Calculated properties

fcc Cu(001) / Si-terminated fluorite CoSi2(001) junction, bottom → top, 9:4 surface cells, ε_max = 0.5%, close-packed rows ∥ by LAK + Landauer transport (remark: the same calculation in r2SCAN missed its lab check on sharp joins of pure metals; an idealized interface; a lower structure may exist) -> specific resistance (resistance × area) 1.72 fΩ m², 1 − T̄ for electrons incident from the lower Cu (T̄ = mean transmission probability) 68.0 %, averaged electron reflection probability from the overlying CoSi2 side 53.6 %, area-normalised Landauer conductance, G/A 0.3538 ×10¹⁵ S/m²
asymmetric 48.2° grain boundary (5 -7 1)/(-1 -1 1) (Σ15) in L12 Ni3Si by PBEsol + Landauer transport (remark: the same calculation in r2SCAN missed its lab check on pure metals' clean boundaries; a form of nearly equal energy has another resistance) -> specific resistance (resistance × area) 11.0 fΩ m², mean electron reflectivity seen from the (5 -7 1) grain 76.1 %, mean electron reflectivity seen from the (-1 -1 1) grain 76.4 %, area-normalised Landauer conductance, G/A 0.06905 ×10¹⁵ S/m²
Σ59 (7-13)[11-2] symmetric tilt grain boundary in fcc Ir by PBEsol + Landauer transport (remark: the same calculation in r2SCAN missed its lab check) -> specific resistance (resistance × area) 0.609 fΩ m², R̄ 55.6 %, area-normalised Landauer conductance, G/A 0.9128 ×10¹⁵ S/m²
Σ5 (001) twist grain boundary in bcc Ta by LAK + Landauer transport (remark: the same calculation in r2SCAN missed its lab check) -> specific resistance (resistance × area) 1.47 fΩ m², R̄ 71.3 %, area-normalised Landauer conductance, G/A 0.4852 ×10¹⁵ S/m²
(11-20) twin boundary in WC-type WC by LAK + Landauer transport (remark: the same calculation in r2SCAN missed its lab check on pure metals' clean boundaries) -> specific resistance (resistance × area) 12.4 fΩ m², R̄ 71.5 %, area-normalised Landauer conductance, G/A 0.05778 ×10¹⁵ S/m²
S at 7 atoms per nm² sandwiched between hcp Ru(0001) leads, stacking from bottom to top, close-packed rows parallel by r2SCAN + Landauer transport (remark: this method missed its lab check on sharp joins of pure metals; an idealized interface; a lower structure may exist) -> specific resistance (resistance × area) 0.772 fΩ m², R̄ 56.7 %, area-normalised Landauer conductance, G/A 0.7347 ×10¹⁵ S/m²
Σ41 (540)[001] symmetric tilt grain boundary in CsCl-type RuAl by LDA + Landauer transport (remark: the same calculation in r2SCAN missed its lab check on pure metals' clean boundaries; a lower structure may exist; may depend on the cell's size; its magnetic state is unsure) -> specific resistance (resistance × area) 0.541 fΩ m², R̄ 42.5 %, area-normalised Landauer conductance, G/A 0.7847 ×10¹⁵ S/m²
Σ9 (114)[1-10] symmetric tilt grain boundary in rock-salt TiC by LAK + Landauer transport (remark: the same calculation in r2SCAN missed its lab check on pure metals' clean boundaries) -> specific resistance (resistance × area) 6.97 fΩ m², R̄ 69.2 %, area-normalised Landauer conductance, G/A 0.09921 ×10¹⁵ S/m²
bcc Mo(110) metal-to-metal contact with an interfacial layer of melt-quenched Ta2N, ca. 10 Å thick, average of 3 small cells, bottom to top, close-packed directions parallel by r2SCAN + Landauer transport (remark: this method missed its lab check on sharp joins of pure metals; a learned potential made the glass; the film has reacted with the leads) -> specific resistance (resistance × area) 3.14 fΩ m²
Σ3 (110) twist grain boundary in bcc V by PBEsol + Landauer transport (remark: the same calculation in r2SCAN missed its lab check; its magnetic state is unsure) -> specific resistance (resistance × area) 0.428 fΩ m², R̄ 47.9 %, area-normalised Landauer conductance, G/A 1.121 ×10¹⁵ S/m²
the (032) twin boundary in C54 TiSi2, with a the shortest axis and c the longest by r2SCAN + Landauer transport (remark: this method missed its lab check on pure metals' clean boundaries) -> specific resistance (resistance × area) 1.84 fΩ m², R̄ 53.2 %, area-normalised Landauer conductance, G/A 0.2891 ×10¹⁵ S/m²
the Si-terminated fluorite CoSi2(111) / about 10 Å of melt-quenched TaN / Si-terminated fluorite CoSi2(111) junction, the lowest in energy of 3 small samples, listed from the bottom up, close-packed rows parallel, the two leads aligned by LAK + Landauer transport (remark: the same calculation in r2SCAN missed its lab check on sharp joins of pure metals; a learned potential made the glass) -> specific resistance (resistance × area) 5.00 fΩ m², R̄ 80.4 %, area-normalised Landauer conductance, G/A 0.1607 ×10¹⁵ S/m²
the superlattice intrinsic stacking fault on (1 1 1) with displacement vector 1/3[-1 -1 2] in L12 Al3Sc by PBEsol + Landauer transport (remark: the same calculation in r2SCAN missed its lab check on pure metals' clean boundaries) -> specific resistance (resistance × area) 0.614 fΩ m², R̄ 25.1 %, area-normalised Landauer conductance, G/A 0.4095 ×10¹⁵ S/m²
bcc-W(110)/fcc-Cu(111) interface at an interfacial C coverage of 7 atoms nm⁻², listed bottom to top, common cell with 14:18 surface unit cells, peak strain 1.3%, successive crystals' close-packed directions rotated 6° by r2SCAN + Landauer transport (remark: this method missed its lab check on sharp joins of pure metals; an idealized interface; a lower structure may exist) -> specific resistance (resistance × area) 1.55 fΩ m², 1 − T̄ for electrons incident from the lower W (T̄ = mean transmission probability) 52.6 %, average probability that an electron coming from the upper Cu is reflected 65.8 %, area-normalised Landauer conductance, G/A 0.3819 ×10¹⁵ S/m²
Σ13 (320)[001] symmetric tilt grain boundary in rock-salt ZrN by r2SCAN + Landauer transport (remark: this method missed its lab check on pure metals' clean boundaries; may not be converged) -> specific resistance (resistance × area) 0.945 fΩ m², R̄ 51.5 %, area-normalised Landauer conductance, G/A 0.5449 ×10¹⁵ S/m²
Σ5 (740)/(810)[001] asymmetric tilt grain boundary in fcc Rh by r2SCAN + Landauer transport (remark: this method missed its lab check; may not be converged) -> specific resistance (resistance × area) 0.452 fΩ m², mean electron reflectivity seen from the (740) grain 51.4 %, mean electron reflectivity seen from the (810) grain 51.9 %, area-normalised Landauer conductance, G/A 1.142 ×10¹⁵ S/m²
(0 0 1)/(-2 2 1) asymmetric tilt grain boundary with a 70.5° misorientation about [110] in fcc Cu by PBEsol + Landauer transport (remark: the same calculation in r2SCAN missed its lab check; a lower structure may exist) -> specific resistance (resistance × area) 0.122 fΩ m², mean electron reflectivity seen from the (0 0 1) grain 11.2 %, mean electron reflectivity seen from the (-2 2 1) grain 13.0 %, area-normalised Landauer conductance, G/A 0.9886 ×10¹⁵ S/m²
the Σ3 (112)[1-10] symmetric tilt grain boundary in fluorite NiSi2 by LAK + Landauer transport (remark: the same calculation in r2SCAN missed its lab check on pure metals' clean boundaries) -> specific resistance (resistance × area) 2.19 fΩ m², R̄ 54.0 %, area-normalised Landauer conductance, G/A 0.2463 ×10¹⁵ S/m²
the bcc W(110) / 7 Si atoms per nm² / bcc W(110) junction, listed from the bottom up, close-packed rows parallel by PBEsol + Landauer transport (remark: the same calculation in r2SCAN missed its lab check on sharp joins of pure metals; an idealized interface; a lower structure may exist) -> specific resistance (resistance × area) 1.47 fΩ m², R̄ 56.8 %, area-normalised Landauer conductance, G/A 0.3850 ×10¹⁵ S/m²
Σ7 (21-30)[0001] symmetric tilt grain boundary in hcp Hf by PBEsol + Landauer transport (remark: the same calculation in r2SCAN missed its lab check) -> specific resistance (resistance × area) 2.67 fΩ m², R̄ 58.4 %, area-normalised Landauer conductance, G/A 0.2189 ×10¹⁵ S/m²
stack with 4 ML of (110) BCC Nb between bottom and top (110) BCC Mo, ordered bottom → top, strained ≤3.1%, close-packed directions in parallel by PBEsol + Landauer transport (remark: the same calculation in r2SCAN missed its lab check on sharp joins of pure metals; an idealized interface) -> specific resistance (resistance × area) 0.910 fΩ m², R̄ 51.7 %, area-normalised Landauer conductance, G/A 0.5683 ×10¹⁵ S/m²
Σ75 (7-51)[11-2] symmetric tilt grain boundary in bcc Mo by PBEsol + Landauer transport (remark: the same calculation in r2SCAN missed its lab check) -> specific resistance (resistance × area) 0.657 fΩ m², R̄ 44.6 %, area-normalised Landauer conductance, G/A 0.6783 ×10¹⁵ S/m²
the bcc Mo(110) / 3 atomic planes of Ta-terminated rock-salt TaN(111) / CsCl-type NiAl(110) junction, listed from the bottom up, matched at 6:5:4 surface cells, strained by up to 3.6%, each crystal's close-packed rows turned from the last one's by 19° then 25° by LAK + Landauer transport (remark: the same calculation in r2SCAN missed its lab check on sharp joins of pure metals; an idealized interface) -> specific resistance (resistance × area) 2.18 fΩ m², 1 − T̄ for electrons incident from the lower Mo (T̄ = mean transmission probability) 70.3 %, averaged electron reflection probability from the overlying NiAl side 69.6 %, area-normalised Landauer conductance, G/A 0.3213 ×10¹⁵ S/m²
the Σ3 (55-1)/(117)[1-10] asymmetric tilt grain boundary in fluorite CoSi2 by PBEsol + Landauer transport (remark: the same calculation in r2SCAN missed its lab check on pure metals' clean boundaries; may depend on the cell's size) -> specific resistance (resistance × area) 1.64 fΩ m², mean electron reflectivity seen from the (55-1) grain 57.0 %, mean electron reflectivity seen from the (117) grain 56.7 %, area-normalised Landauer conductance, G/A 0.3478 ×10¹⁵ S/m²